Task: estimate the LDA result for a neutral In monovacancy (V_In) in CuAu-ordered In0.5Al0.5As [P-4m2] (biaxially strained by -2.4% in the (001) plane, cell of 32 atoms) (remark: doubtful).
Answer: cell spin magnetic moment 0.001 μB and largest on-site spin moment 0.000 μB

Task: estimate the PBEsol result for a neutral Pb-on-S antisite defect (Pb_S) in AlPbS2F [P4/mmm] (supercell size: 30 atoms) (remark: doubtful: the moment doesn't fit the electron count, so bands are partly filled on this k-mesh).
Answer: cell spin magnetic moment 0.518 μB and largest on-site spin moment 0.071 μB

Task: estimate the PBEsol result for O-site N (N_O) (next to 2 Mg and 2 Zn) in ordered Mg0.25Zn0.75O [Pmm2] (25% N doping) (remark: doubtful: the moment doesn't fit the electron count, so bands are partly filled on this k-mesh).
Answer: cell spin magnetic moment 0.648 μB and largest on-site spin moment 0.291 μB

Q: What does PBE give for a neutral P monovacancy (V_P) in InBPSb [R3m] (supercell size: 28 atoms)?
A: The cell spin magnetic moment is 1 μB and the largest on-site spin moment is 0.248 μB.

Q: What does r2SCAN+rVV10 give for S substituting for N (site 3 of 4) in alpha-Si3N4 [P31c] (1 in 16)?
A: The cell spin magnetic moment is 1 μB and the largest on-site spin moment is 0.186 μB.

Q: What does AM05 give for a neutral As monovacancy (V_As) (next to 1 Al and 3 Ga) in ordered Ga0.5Al0.5As [P3m1] (biaxially strained by +2.4% in the (0001) plane, cell of 32 atoms) (remark: doubtful)?
A: The cell spin magnetic moment is 0.335 μB and the largest on-site spin moment is 0.046 μB.

Task: estimate the WC result for a neutral In monovacancy (V_In) in 2H-copper indium oxide (supercell size: 32 atoms).
Answer: cell spin magnetic moment 2.999 μB and largest on-site spin moment 0.217 μB

Q: What does PBE give for a neutral S monovacancy (V_S) (site 2 of 3) in ordered Hf0.5Zr0.5S1.5Se0.5 [P3m1] (supercell size: 24 atoms) (remark: doubtful)?
A: The cell spin magnetic moment is 0.000 μB.

Q: What does r2SCAN+D3(BJ) give for Cd-site Au (Au_Cd) in hexagonal cadmium(II) sulfide (site fraction 1/18)?
A: The cell spin magnetic moment is 0.996 μB and the largest on-site spin moment is 0.251 μB.

Q: What does PBEsol give for O-site N (N_O) (6-fold site) in SnZrSr2O6 [I4/m] (16.7% N doping)?
A: The cell spin magnetic moment is 1 μB and the largest on-site spin moment is 0.499 μB.

Q: What does PBE give for N-site Se (Se_N) (site 8 of 8) in ordered Ge0.5Si2.5N4 [Pm] (site fraction 1/16)?
A: The cell spin magnetic moment is 1 μB and the largest on-site spin moment is 0.090 μB.

Task: estimate the PBEsol result for Nb substituting for Ge (site 2 of 2) in ZrGe3O8 [Immm] (1 in 6) (remark: doubtful: the moment doesn't fit the electron count, so bands are partly filled on this k-mesh).
Answer: cell spin magnetic moment 0.627 μB and largest on-site spin moment 0.400 μB

Q: What does PBE give for Cl-site Se (Se_Cl) in ordered Na3OBr0.5Cl0.5 [Fm-3m] (site fraction 1/4)?
A: The cell spin magnetic moment is 1 μB and the largest on-site spin moment is 0.215 μB.

Q: What does PBEsol+D3(BJ) give for a neutral As monovacancy (V_As) in ilmenite-type lithium metaarsenate (supercell size: 40 atoms)?
A: The cell spin magnetic moment is 5 μB and the largest on-site spin moment is 0.400 μB.

Q: What does PBE give for a neutral Al monovacancy (V_Al) in ordered Ga0.5Al0.5N [P3m1] (supercell size: 36 atoms)?
A: The cell spin magnetic moment is 2.999 μB and the largest on-site spin moment is 0.453 μB.

Task: estimate the rev-vdW-DF2 result for a neutral Se monovacancy (V_Se) in ordered W0.5Mo0.5Se0.5Te1.5 [P3m1] (supercell size: 24 atoms) (remark: doubtful).
Answer: cell spin magnetic moment 0.223 μB and largest on-site spin moment 0.063 μB

Q: What does PBEsol give for O-site Cl (Cl_O) in tetragonal lead(II) tungstate (site fraction 1/16)?
A: The cell spin magnetic moment is 1 μB.

Task: estimate the r2SCAN result for N-site Se (Se_N) (site 3 of 4) in Si2GeN4 [P2_1/m] (site fraction 1/16).
Answer: cell spin magnetic moment 1 μB and largest on-site spin moment 0.273 μB

Task: estimate the r2SCAN result for O-site N (N_O) (site 4 of 6) in ordered W0.75Mo0.25O3 [P4] (4.17% N doping).
Answer: cell spin magnetic moment 1 μB and largest on-site spin moment 0.519 μB

Task: estimate the PBEsol result for Al substituting for Si in 2H-SiC [P63mc] (1 in 18) (remark: doubtful).
Answer: cell spin magnetic moment 0.302 μB and largest on-site spin moment 0.022 μB

Task: estimate the r2SCAN result for N-site C (C_N) (site 1 of 2) in Ti4N4SO [Cm] (site fraction 1/12).
Answer: cell spin magnetic moment 1 μB and largest on-site spin moment 0.373 μB

Task: estimate the LDA result for Ti-site vanadium (site 1 of 2) in Ti3Sr2BaO9 [P-3m1] (site fraction 1/9).
Answer: cell spin magnetic moment 0.999 μB and largest on-site spin moment 0.595 μB

Q: What does HSEsol give for a neutral F interstitial in GeSi3 [C2] (24-atom cell) (remark: doubtful)?
A: The cell spin magnetic moment is 0.239 μB and the largest on-site spin moment is 0.036 μB.

Task: estimate the PBEsol result for a neutral Ti monovacancy (V_Ti) (site 1 of 3) in ordered Hf0.25Ti0.75O2 [P2] (supercell size: 24 atoms) (remark: doubtful).
Answer: cell spin magnetic moment 2.071 μB